Calculated properties

Compound, Space group, System, Functional, Remark, Result
"V_O–H complex, with one H inside the vacancy, in a-InGaSnZnO (In:Ga:Sn:Zn = 2:1:1:2)", -, -, HISS, "a learned potential made the glass; not checked against measurements; leaves out levels buried in the valence band; some of its traps are shallow in r2SCAN, and may ionise in a larger cell", "σ of the occupied KS defect level over sites, charge -1 0.45 eV"
gaseous MeCN, -, name: acetonitrile, binary-encounter-Bethe (BEB) theory on G0W0 levels//ωB97X-D3(BJ), not checked against measurements, electron kinetic energy at the ionisation cross-section peak (E_peak) 81 eV
amorphous ternary oxide containing indium and gallium in a mole ratio of 2 to 1, -, "In atom (bonded to 5 O; to 6 O without the defect; 2.13 Å from the defect) at an O vacancy (charge 0; the missing O was bonded to 3 In and 1 Ga; nearest metals In at 2.0 Å, In at 2.1 Å, In at 2.1 Å, Ga at 2.3 Å and Ga at 4.0 Å)", LAK on r2SCAN geometries, "such values missed their lab check, which had only other elements; a learned potential made the glass; it may ionize in a larger cell", QCC C_Q for In-115 -355 MHz
"Zn cluster with 5 atoms on θ-TaN(0001), the next N sites being fully occupied by NH", -, "lowest-energy isomer identified, without surface reaction", DFT (PBEsol), "the same calculation in r2SCAN+rVV10 missed its lab check; includes a change of depth between the clusters; a larger cell may hold a lower, longer shape; an idealized termination", energy cost of dividing into two surface-bound clusters with 3 and 2 atoms 1.46 eV
amorphous ternary oxide containing indium and zinc in a mole ratio of 1 to 3, -, "O atom (bonded to 1 In and 3 Zn; 2.82 Å from the defect) at an O vacancy (charge 0; the missing O was bonded to 2 In and 2 Zn; nearest metals In at 1.5 Å, In at 2.0 Å, Zn at 2.5 Å, Zn at 2.9 Å and Zn at 3.0 Å)", HSE06 on r2SCAN geometries, "such values missed their lab check; a learned potential made the glass; includes a lasting rearrangement of the glass; the sign means little, as η is near 1", C_Q(¹⁷O) -3.05 MHz
reaction Ir(MeCp)(chd)* → Ir(MeCp)* + chd* on Ir(211) precovered with 1.6 (MeCp) per nm², -, "1.82 nm² cell, chd: 1,3-cyclohexadiene", harmonic transition-state theory on rev-vdW-DF2, "this method missed its lab check on clean surfaces' barriers; may be too fast, as any rise to the separated fragments isn't counted", decadic logarithm of the reactive sticking coefficient at 300 °C in the absence of blocking by the layer 0.0
adsorbate-free (100) surface of Si0.5Ge0.5 with p(2×2)-ordered tilted dimers, -, "Hf atom (in C9H17HfN2; bonded to 2 N and 5 C, and to Ge of the surface) of reacted HfCp(NMe2)3 (split into C9H17HfN2 (on Ge) and C2H6N (on Si)), areal coverage of 0.82 per square nanometer", HSE06 ΔSCF on r2SCAN+rVV10 geometries, not checked against measurements; one random arrangement of the alloy; other products may be lower; less sure for a transition metal in a compound, hafnium 4f7/2 binding energy minus that of hafnium bonded to 3 nitrogen and 5 carbon atoms in gaseous HfCp(NMe2)3 -0.02 eV
ferroelectric orthorhombic HfO2, -, "Hf-site Sr adjacent to Hf-site Y (Sr_Hf–Y_Hf), charge 0, spin 1/2, about C1 symmetry, nucleus: Hf with 7 O at 2.06 to 2.20 Å, 2.12 Å from the atom with the most spin", HSE06 hybrid DFT, "a lower, rearranged state exists; the electron may be partly the host's own", spin density integrated over the atom's Voronoi cell -0.018 electrons; net s-electron spin within the atom's projector augmented-wave sphere -0.001 electrons; integrated p spin density inside the atomic PAW sphere -0.001 electrons; Nd↑ − Nd↓ in the atom's PAW sphere -0.019 electrons
atomic H adsorbed on Al-terminated γ-TiAl(110) precovered with 8.8 Cl per nm², -, slab cell with a surface area of 1.37 nm², rev-vdW-DF2, the surface itself rearranges; the layer rearranges into a lower form than its reference; an adsorbed state may be short-lived; the layer has a lower arrangement that the search missed; the search may have missed a lower arrangement of the layer; may include a further rebuilding of the surface; the layer is metastable, smallest bond length between H of the adsorbate and Ti of the surface 1.90 Å; smallest bond length between H of the adsorbate and Al of the surface 1.91 Å
β-Si3N4(0001) with 6.0 NH2 and 6.0 NH per nm², -, "reaction N-H* + SiH3Cl → N-SiH3* + HCl (first ligand exchange), 1.50 nm² cell", r2SCAN+rVV10, -, "post-step minus pre-step surface dipole moment per cell (outward positive, any released gas excluded) -0.24 e Å"
S adsorbed on Si/Ti-terminated TiSi(210), -, "axes b < c < a, 1.0 S atoms/nm², most stable site", RPBE on rescaled rev-vdW-DF2 geometries, the same calculation in rev-vdW-DF2 missed its lab check on pure metals, ΔE_ads for H2S(g) + * → S* + H2(g) (negative if exothermic) -1.57 eV
an O vacancy in amorphous In-Ta oxide (In:Ta = 5:1), -, "Fermi level at the conduction band minimum, against ½O2", DD-PBE0, "a learned potential made the glass; not checked against measurements; single trapped electrons weren't searched, and may be lower in hybrids", "standard deviation of the formation energy over sites, charge state +2 0.82 eV"
Ta5N6, P63/mcm, N-site In (In_N), r2SCAN meta-GGA, -, net Bader charge of indium 1.05 e; local magnetic moment on In 0 μB; V_rel 9.6 Å3; closest In-N contact 2.24 Å; closest In-Ta contact 2.76 Å
monoclinic ZrO2, -, "Zr-site Al adjacent to Zr-site Si (Al_Zr–Si_Zr), charge 0, spin 1/2, about C1 symmetry, nucleus: O with 1 O at 2.12 Å and 3 Zr at 2.16 to 2.22 Å, with the most spin", r2SCAN on HSE06 geometries, "a lower, rearranged state exists; in a test radical the isotropic part was over 25% off the all-electron value", "isotropic hyperfine parameter a for ¹⁷O -107 MHz; axial component of the ¹⁷O hyperfine tensor, (A∥ − A_iso)/2 -86.7 MHz"
"dried non-crystalline SiO2 with strained, surface-exposed Si and free OH at an areal density of 1.4 nm⁻²", -, "C atom (bonded to 3 H and C; one of 3 alike) of intact adsorbed (3-aminopropyl)triethoxysilane, areal coverage of 0.69 per square nanometer", PBEsol ΔSCF on r2SCAN+rVV10 geometries, "not checked against measurements; one small patch, and a learned potential made the glass; the surface is metastable, as it has a lower form", core-level C 1s binding-energy shift (relative to C bonded to 3 H and C in gaseous APTES) 0.58 eV
rutile TiO2, P42/mnm, "Ti-site Cr (Cr_Ti), charge -1, spin 3/2, about D2h symmetry, nucleus: Ti with 6 O at 1.93 to 2.02 Å, 3.54 Å from the atom with the most spin, mean of 4 alike", HSE06 hybrid DFT, hardly checked against measurements for such a metal, ⁴⁷Ti isotropic hyperfine coupling constant -0.43 MHz; A_dip(⁴⁷Ti) (A∥ = A_iso + 2A_dip) -0.15 MHz